Computed values

* In4AlAs5 [I-4m2]: DFT-PBEsol K_0 58 GPa